ordered Hf0.5Zr0.5O2 (No. 7), defect pair of C incorporated on the O sublattice and F incorporated on the O sublattice, polar orthorhombic phase, Hf and Zr in alternate (001) planes, charge 0, spin 1/2, on the O site with 1 Hf and 2 Zr at a mean 2.11 Å and the O site with 2 Hf and 2 Zr at a mean 2.19 Å, about C1 symmetry, nucleus: C with 2 Hf at 2.15 to 2.26 Å and 2 Zr at 2.20 to 2.22 Å, part of the defect and with the most spin by r2SCAN on HSE06 geometries (remark: this charge is never the stable one) → net spin on the atom (in its Voronoi cell) 0.666 electrons
the third transition state in the aqueous cleavage of the Ge-Ge bond of Ge(OH)2F-GeH3 (a cluster model of germanium) by HF2⁻, 3 further explicit waters, etchant at 1 mol/L, associative path; at this point: Ge-Ge breaks by ωB97M-V/SMD//B3LYP-D4 → Ge-Ge Wiberg bond order (bond to the leaving group) 0.09, intrinsic atomic orbital charge on the central Ge 1.84 e, intrinsic atomic orbital charge on the leaving Ge -0.37 e
clean MgO(100), F atom (bonded to 5 Mg of the surface) of the adsorbed product of the step WF6 → WF5* + F*, adsorption density 0.71 nm⁻² by PBEsol ΔSCF on r2SCAN+rVV10 geometries (remark: not checked against measurements; the product may have lower forms) → core-level F 1s binding-energy shift (relative to F bonded to W in gaseous WF6) -3.08 eV
α-cristobalite SiO2(101) surface with 4.9 single silanol groups/nm², reaction Mg-O-H* + Zr(NMe2)4 → Mg-O-Zr(NMe2)3* + HNMe2 (next cycle's ligand exchange; following O-H* + MgCp2 → O-Mg(C5H5)* + CpH and then O-Mg(C5H5)* + H2O → O-Mg(OH)* + CpH; the grafted Mg is bonded to two O and one OH of the surface), simulation cell of area 1.63 nm² by HSE06-D3(BJ)//r2SCAN+rVV10 with a ωB97M-V cluster correction (remark: not checked against measurements; includes a rearrangement of the surface; the starting surface has a lower form) → adsorption energy before reaction (negative if bound) -2.08 eV
HfC (No. 225), vacancy-assisted Os migration, C-substitutional, in a pair with V_C, rich limits at Δμi = 0 or zero vacancy formation energy, whichever is reached first, without other compounds by RPBE on r2SCAN geometries (remark: the same calculation in r2SCAN missed its lab check; diffusion in real samples may be far faster) → activation energy of diffusion with equilibrium vacancies (Hf-rich) 1.91 eV, activation energy of diffusion with equilibrium vacancies (C-rich) 3.03 eV
Cl diffusion along the Σ5 (001) twist grain boundary in fcc Rh by GGA-PBEsol (remark: the same calculation in r2SCAN missed its lab check; may depend on the cell's width) → migration barrier of the Cl interstitial or interstitialcy (along [310]) 1.43 eV, migration barrier of the Cl interstitial or interstitialcy (along [-130]) 1.43 eV
the reaction MoCp2Cl2(g) + 1/2 Si2H6(g) → Mo(s) + 2 CpH(g) + SiCl2(g) + 1/2 H2(g) by CCSD(T) with measured sublimation enthalpies → reaction enthalpy at 298 K 0.69 eV
monoclinic HfO2 (P21/c), interstitial Ni, net spin 0 μB at charge 0 and 1 μB at charge -1 by HSE (remark: one charge is never the lowest (negative U); from an extrapolated curve; such values missed their lab check) → relaxation energy (charge -1, from the geometry of charge 0) 0.84 eV, Huang Rhys factor (charge -1, from the geometry of charge 0) 22
the aqueous cleavage of the Si-Ge bond of SiF3-Ge(SiH3)3 (a cluster model of SiGe) by F⁻, 3 further explicit waters, etchant at 1 mol/L, associative path by ωB97M-V/SMD//B3LYP-D4 (remark: this method missed its lab check; no saddle was found, so a constrained structure stands in for it) → electronic energy of the first transition state relative to the separated reactants (Si-F forms) -38.8 kJ/mol
c-Si, defect pair of substitutional In and interstitial Co, charge 0, spin 1, about C3v symmetry, nucleus: Si with 4 Si at 2.35 to 2.36 Å, 4.51 Å from the atom with the most spin, mean of 3 alike by r2SCAN on HSE06 geometries (remark: the isotropic part lacks core polarization) → isotropic ²⁹Si hyperfine coupling a -3.49 MHz, axial ²⁹Si hyperfine coupling b (A∥ = a + 2b) -0.51 MHz
gas-phase dissociative ionization ZrCl3(hfac) + e⁻ → ZrCl3 + hfac⁺ (rearranged) + 2 e⁻, hfac: hexafluoroacetylacetonato by B2GP-PLYP-D3(BJ)//ωB97X-D3(BJ) (remark: not checked against measurements) → thermochemical threshold energy at 0 K 15.33 eV
Ti54W36N10 in the amorphous state, rapidly cooled from the melt, vibrations excluded by r2SCAN + Kubo-Greenwood on PBEsol geometries (remark: this method missed its lab check on glasses; a learned potential made the glass) → residual resistivity 157 μΩ cm